formula	symmetry	theory	bulk modulus B_0 [GPa]
ordered InSb0.75P0.25	P-43m, No. 215	MACE-MPA-0+D3(BJ) (machine-learned potential)	48